DFT results

1. half-Heusler NbRuSb: derived from the RPA on a second structure type (on r2SCAN's orbitals) absolute RPA energy difference from the ZrBeSi-type form 282 meV per atom
2. LaPdSb (space group F-43m), type: ZrBeSi: derived from the RPA on a second structure type (on r2SCAN's orbitals) absolute RPA energy difference from the ZrBeSi-type form 17 meV per atom
3. ZrNH (space group Pnma): derived from the RPA on a second structure type (on r2SCAN's orbitals) absolute RPA energy difference from the ZrBeSi-type form 71 meV per atom
4. cubic NaSrSb (space group No. 216), type: ZrBeSi: derived from the RPA on a second structure type (on r2SCAN's orbitals) absolute RPA energy difference from the ZrBeSi-type form 14 meV per atom